First-principles data

## silanol-terminated SiO2 (α-cristobalite, (101) face) with 4.9 single ≡Si–OH sites per nm², C atom (in a molecule with no bond to the surface; bonded to 2 H and 2 C; C-C 1.52 Å) of intact adsorbed butanal, coverage 0.61 per nm²
PBEsol ΔSCF on r2SCAN+rVV10 geometries results
remark: not checked against measurements; at best metastable, as a reacted form is lower
core-level C 1s binding-energy shift (relative to C bonded to 2 H and 2 C in gaseous butanal, 1.52 and 1.52 Å from its heavy neighbours): -0.16 eV

## Ru(0001), with a quarter layer of O in hcp hollows (2×2), C atom (bonded to F and 2 C, and to Ru of the surface; one of 2 alike) of intact adsorbed hexafluorobutadiene, coverage 0.99 per nm²
RPBE ΔSCF on r2SCAN+rVV10 geometries results
remark: not checked against measurements; at best metastable, as a reacted form is lower; a bond of the surface opens
core-level C 1s binding-energy shift (relative to C bonded to 2 C and F in gaseous C4F6, after adding the adsorbate-free surface's work function): -2.83 eV

## bare (100)-oriented silicon surface with asymmetric dimers in a primitive (2×2) pattern, C atom (bonded to O and Mo, and to Si of the surface) of intact adsorbed Mo(CO)6, coverage 0.85 per nm²
r2SCAN ΔSCF on r2SCAN+rVV10 geometries results
remark: not checked against measurements; at best metastable, as a reacted form is lower; less sure, as electrons probably drifted into a level that the hole pulls down
core-level C 1s binding-energy shift (relative to C bonded to O and Mo in gaseous hexacarbonylmolybdenum): -2.94 eV
final-state (screening) part of the C 1s shift (relative to C bonded to O and Mo in gaseous hexacarbonylmolybdenum): -2.78 eV

## clean monoclinic HfO2(-111) surface, C atom (bonded to 3 H and N; one of 4 alike) of intact adsorbed SiMe2(NMe2)2, coverage 0.76 per nm²
r2SCAN ΔSCF on r2SCAN+rVV10 geometries results
remark: not checked against measurements; at best metastable, as a reacted form is lower
core-level C 1s binding-energy shift (relative to C bonded to 3 H and N in gaseous SiMe2(NMe2)2): 0.06 eV
initial-state part of the C 1s shift (relative to C bonded to 3 H and N in gaseous SiMe2(NMe2)2): 1.17 eV
final-state (screening) part of the C 1s shift (relative to C bonded to 3 H and N in gaseous SiMe2(NMe2)2): -1.11 eV

## bare Mo(110), C atom (bonded to 2 H, O and C; one of 4 alike) of intact adsorbed Si(OEt)4, coverage 0.89 per nm²
RPBE ΔSCF on r2SCAN+rVV10 geometries results
remark: not checked against measurements; partly dissociated, with a bond stretched by over 18%
core-level C 1s binding-energy shift (relative to C bonded to 2 H, O and C in gaseous Si(OEt)4, after adding the adsorbate-free surface's work function): -1.08 eV

## hydroxylated α-Al2O3(0001), with 15.3 bridging OH per nm², C atom (in C8H11O2Si; bonded to 2 C and Si) of the adsorbed product of the step O-H* + SiPh(OMe)3 → O-SiPh(OMe)2* + MeOH, coverage 0.73 per nm²
r2SCAN ΔSCF on r2SCAN+rVV10 geometries results
remark: not checked against measurements; the product may have lower forms
core-level C 1s binding-energy shift (relative to C bonded to 2 C and Si in gaseous SiPh(OMe)3): -0.81 eV
initial-state part of the C 1s shift (relative to C bonded to 2 C and Si in gaseous SiPh(OMe)3): -0.02 eV
final-state (screening) part of the C 1s shift (relative to C bonded to 2 C and Si in gaseous SiPh(OMe)3): -0.79 eV

## Ir(111) surface with a 1/4 ML (2×2) oxygen overlayer in fcc hollow sites, C atom (bonded to H, 2 C and Ru; one of 7 alike) of intact adsorbed Ru(EtCp)2, coverage 0.98 per nm²
PBEsol ΔSCF on r2SCAN+rVV10 geometries results
remark: not checked against measurements; partly dissociated, with a bond stretched by over 18%; the hole is probably overscreened in this small cell
core-level C 1s binding-energy shift (relative to C bonded to H, 2 C and Ru in gaseous Ru(EtCp)2, 1.43, 1.43 and 2.18 Å from its heavy neighbours, after adding the adsorbate-free surface's work function): 0.82 eV

## bare (110) face of RuAl, C atom (bonded to 2 H, O and C; one of 4 alike) of intact adsorbed Si(OEt)4, coverage 1.00 per nm²
RPBE ΔSCF on r2SCAN+rVV10 geometries results
remark: not checked against measurements; at best metastable, as a reacted form is lower
core-level C 1s binding-energy shift (relative to C bonded to 2 H, O and C in gaseous Si(OEt)4, after adding the adsorbate-free surface's work function): -1.22 eV

## clean W(110), C atom (in C6H5CoO; bonded to H, 2 C and Co; one of 5 alike) of the adsorbed product of the step CoCp(CO)2 → Co(C5H5)(CO)* + CO*, coverage 0.88 per nm²
PBEsol ΔSCF on r2SCAN+rVV10 geometries results
remark: not checked against measurements; the product may have lower forms
core-level C 1s binding-energy shift (relative to C bonded to H, 2 C and Co in gaseous CoCp(CO)2, after adding the adsorbate-free surface's work function): -1.43 eV

## bare Rh(111), C atom (bonded to 2 H and 2 C; C-C 1.52 Å) of intact adsorbed BuSH, coverage 1.01 per nm²
PBEsol ΔSCF on r2SCAN+rVV10 geometries results
remark: not checked against measurements; at best metastable, as a reacted form is lower
core-level C 1s binding-energy shift (relative to C bonded to 2 H and 2 C in gaseous BuSH, 1.52 and 1.53 Å from its heavy neighbours, after adding the adsorbate-free surface's work function): -0.97 eV

## clean (0001) surface of β-Si3N4, C atom (in C2H5S; bonded to 2 H, C and S) of reacted EtSH (split into C2H5S (on N and Si) and H (on Si)), coverage 0.67 per nm²
HSE06 ΔSCF on r2SCAN+rVV10 geometries results
remark: not checked against measurements; the surface is metastable, as it has a lower form; other products may be lower
core-level C 1s binding-energy shift (relative to C bonded to 2 H, C and S in gaseous EtSH): -0.54 eV

## clean CoSi2(111) with the surface stacking sequence Si/Co/Si, C atom (bonded to 2 H and 2 C) of intact adsorbed EtCOOH, coverage 0.91 per nm²
r2SCAN ΔSCF on r2SCAN+rVV10 geometries results
remark: not checked against measurements; at best metastable, as a reacted form is lower; the hole is probably overscreened in this small cell; a charge-transfer final state, so the main line may lie higher
core-level C 1s binding-energy shift (relative to C bonded to 2 H and 2 C in gaseous EtCOOH, after adding the adsorbate-free surface's work function): -0.01 eV
final-state (screening) part of the C 1s shift (relative to C bonded to 2 H and 2 C in gaseous EtCOOH, after adding the adsorbate-free surface's work function): -1.78 eV

## OH-terminated anatase TiO2(001) (4.7 terminal OH nm⁻²), C atom (in C2F3O2; bonded to 3 F and C) of the adsorbed product of the step OH* + CF3COOH → O2CCF3* + H2O, coverage 0.78 per nm²
r2SCAN ΔSCF on r2SCAN+rVV10 geometries results
remark: not checked against measurements; the real surface's full reconstruction is left out; the product may have lower forms
core-level C 1s binding-energy shift (relative to C bonded to 3 F and C in gaseous CF3COOH): -1.53 eV
initial-state part of the C 1s shift (relative to C bonded to 3 F and C in gaseous CF3COOH): -0.18 eV
final-state (screening) part of the C 1s shift (relative to C bonded to 3 F and C in gaseous CF3COOH): -1.35 eV